Computed values

ruthenium niobium nitride RuNbN2 (space group P4/mmm, tetragonal), under 12 GPa; PET-MAD-S 1.6 (machine-learned potential) (remark: without LO-TO splitting); maximum zone-center phonon frequency (no LO-TO splitting): 460 1/cm
lanthanum yttrium lutetium oxide La2YLuO6 (space group P3m1, trigonal), uniaxial strain ε = +0.5% along [0001]; PBE; computed smallest direct gap: 4.228 eV
2H-GaAs, (0001)-plane biaxial strain: +3%, cell clamped out of plane; PBE; minimum optical phonon frequency ω_min at the Γ point (imaginary modes negative): 53.89 1/cm
gamma-Nb4N3 (space group I4/mmm, tetragonal), (001)-plane biaxial strain: +3%, cell clamped out of plane; SevenNet-0 (machine-learned potential); strain energy: 35.98 meV atom⁻¹; mean in-plane normal stress in the tension-positive convention: 14.93 GPa